r2SCAN+rVV10 gives TlIO$_3$ (thallous iodate) in R3m a pressure coefficient of the mean refractive index of 40.58 10⁻³ per GPa, a highest photoelastic stress coefficient of 35.64 per TPa, a largest longitudinal-mode acousto-optic figure of merit of 87.8 10⁻¹⁵ s³/kg and a largest Brillouin scattering figure of merit n⁷p²/ρv of 1159.6 10⁻⁹ m² s/kg.
r2SCAN+rVV10 predicts that Sr$_2$PBr in R$\bar{3}$m has a pressure coefficient of the mean refractive index of 22.06 10⁻³ per GPa, a highest photoelastic stress coefficient of 5.85 per TPa and a largest longitudinal-mode acousto-optic figure of merit of 21.3 10⁻¹⁵ s³/kg.
DFT-r2SCAN predicts that Tl$_3$(BH$_4$)Br$_2$ in P3m1 has a pressure coefficient of the mean refractive index of 54.06 10⁻³ per GPa, a highest photoelastic stress coefficient of 131.17 per TPa, a largest longitudinal-mode acousto-optic figure of merit of 201.26 10⁻¹⁵ s³/kg and a largest Brillouin scattering figure of merit n⁷p²/ρv of 1844.9 10⁻⁹ m² s/kg.
DFT-r2SCAN gives CaHgCl4 in P21/c a pressure coefficient of the mean refractive index of 48.85 10⁻³ per GPa, a largest longitudinal-mode acousto-optic figure of merit of 118.35 10⁻¹⁵ s³/kg and a largest Brillouin scattering figure of merit n⁷p²/ρv of 1005.6 10⁻⁹ m² s/kg.
r2SCAN+rVV10 predicts that CsCl-type potassium iodide has a pressure coefficient of the mean refractive index of 29.16 10⁻³ per GPa, a highest photoelastic stress coefficient of 3 per TPa, a largest longitudinal-mode acousto-optic figure of merit of 16.16 10⁻¹⁵ s³/kg and a largest Brillouin scattering figure of merit n⁷p²/ρv of 188.2 10⁻⁹ m² s/kg.
r2SCAN+rVV10 gives Sr$_2$H$_3$I in P$\bar{3}$m1 a pressure coefficient of the mean refractive index of 14.97 10⁻³ per GPa, a highest photoelastic stress coefficient of 14.84 per TPa, a largest longitudinal-mode acousto-optic figure of merit of 10.81 10⁻¹⁵ s³/kg and a largest Brillouin scattering figure of merit n⁷p²/ρv of 293 10⁻⁹ m² s/kg.
DFT-r2SCAN gives RbGeH3 in P21/m a pressure coefficient of the mean refractive index of 64.67 10⁻³ per GPa, a highest photoelastic stress coefficient of 19.42 per TPa, a largest longitudinal-mode acousto-optic figure of merit of 92.16 10⁻¹⁵ s³/kg and a largest Brillouin scattering figure of merit n⁷p²/ρv of 1049.9 10⁻⁹ m² s/kg.
r2SCAN+rVV10 gives Li$_2$In$_2$SiSe$_4$ in Ibam a pressure coefficient of the mean refractive index of 72.10 10⁻³ per GPa, a highest photoelastic stress coefficient of 86.22 per TPa, a largest longitudinal-mode acousto-optic figure of merit of 272.9 10⁻¹⁵ s³/kg and a largest Brillouin scattering figure of merit n⁷p²/ρv of 2675 10⁻⁹ m² s/kg.
r2SCAN+rVV10 predicts that KBr$_3$ (potassium tribromide) in Pbca has a pressure coefficient of the mean refractive index of 83.30 10⁻³ per GPa, a largest longitudinal-mode acousto-optic figure of merit of 269.9 10⁻¹⁵ s³/kg and a largest Brillouin scattering figure of merit n⁷p²/ρv of 2339.5 10⁻⁹ m² s/kg.
DFT-PBEsol gives SrPtH$_4$ in Immm a pressure coefficient of the mean refractive index of 25.31 10⁻³ per GPa, a highest photoelastic stress coefficient of 43.25 per TPa and a largest longitudinal-mode acousto-optic figure of merit of 112.92 10⁻¹⁵ s³/kg.
r2SCAN+rVV10 gives Rb$_4$Bi$_2$O$_5$ in P2$_1$/m a pressure coefficient of the mean refractive index of 22.50 10⁻³ per GPa, a largest longitudinal-mode acousto-optic figure of merit of 37.8 10⁻¹⁵ s³/kg and a largest Brillouin scattering figure of merit n⁷p²/ρv of 322.8 10⁻⁹ m² s/kg.
r2SCAN+rVV10 gives Sr$_2$ZnN$_2$ in I4/mmm a pressure coefficient of the mean refractive index of 5.42 10⁻³ per GPa, a highest photoelastic stress coefficient of 18.64 per TPa, a largest longitudinal-mode acousto-optic figure of merit of 24.18 10⁻¹⁵ s³/kg and a largest Brillouin scattering figure of merit n⁷p²/ρv of 142 10⁻⁹ m² s/kg.